Computed values

crystal; case; theory; remark; result
β-phase Si3N4(0001) at coverages of 6.0 NH2 nm⁻² and 6.0 NH nm⁻²; reaction N-H* + SiBr4 → N-SiBr3* + HBr (first ligand exchange), cell area 1.50 nm²; HSE06-D3(BJ)//r2SCAN+rVV10; -; "calculated thin-slab band gap including surface states before the reaction 4.14 eV; vacuum-aligned highest occupied eigenvalue of the initial slab -4.87 eV; vacuum-referenced LUMO level of the slab prior to the reaction -0.73 eV; calculated gap between the highest occupied and lowest unoccupied levels of the reacted thin slab (surface states included, any gaseous product removed) 3.99 eV; ε_HOMO of the product slab relative to the vacuum level after removal of any volatile product -5.50 eV; E_LUMO − E_vac of the slab after reaction, with any gaseous byproduct removed -1.51 eV"
amorphous In-Ga-Zn oxide (In:Ga:Zn = 3:2:1); "O atom (bonded to 2 In and 2 Ga; 2.52 Å from the defect) at an O vacancy (charge +2; the missing O was bonded to 2 In and 1 Ga; nearest metals Ga at 2.1 Å, In at 2.4 Å, In at 2.4 Å, In at 3.5 Å and Ga at 3.7 Å)"; r2SCAN; "not checked against measurements; a learned potential made the glass; without the cell's charged background, about 0.2 eV higher per unit of positive charge; with the core hole its sign may differ"; "O 1s BE shift (initial state only) vs. mean O BE of the defect-free film 0.53 eV; change in the atom's initial-state O 1s binding energy on introducing the defect 0.71 eV"
amorphous SiO2 slab terminated with OH at an areal density of 4.1 nm⁻²; "etch step (*O)2SiF2 + Cl2(g) → (*O)SiClF2 + *OCl (Cl2 breaking the Si-O back bond; once the site has reacted with 1 HF), Si site with initial bond lengths Si-F 1.57, 1.58 Å and Si-O 1.60, 1.61 Å, breaking the 1.60 Å bond, 1.45 nm² cell"; transition-state theory on r2SCAN+rVV10; "this method missed its lab check on barriers; a higher saddle may lie on the way; a lower path may exist; a spin crossing wasn't calculated; one patch of a glass that a learned potential made; one site of one small amorphous model; the surface is metastable, as it has a lower form"; "log10 of the reaction rate per free site in s⁻¹ from the gas phase at 1 Torr and 25 °C -43.4; log10 of the reaction rate per free site in s⁻¹ from the gas phase at 1 Torr and 250 °C -23.8; log10 of the reaction rate per free site in s⁻¹ from the gas phase at 1 Torr and 600 °C -13.2; log10 of the elementary-step rate constant in s⁻¹ from the adsorbed state at T = 25 °C -40.6; log10 of the elementary-step rate constant in s⁻¹ from the adsorbed state at T = 250 °C -18.0; log10 of the elementary-step rate constant in s⁻¹ from the adsorbed state at T = 600 °C -5.9"
pristine Pt(111); ordered monolayer of the sulfonic acid C4H10O3S (R-SO3H → RSO3* + ½ H2, R = butyl); BEEF-vdW on rev-vdW-DF2 geometries; "not checked against measurements; a small difference, which magnifies errors; at one density or more, includes a rearrangement of the surface"; "grafting energy per additional molecule between grafting densities of 3.75 and 4.28 nm⁻² (negative = favourable) -0.4 eV; grafting energy per additional molecule between grafting densities of 4.28 and 5.00 nm⁻² (negative = favourable) 0.4 eV"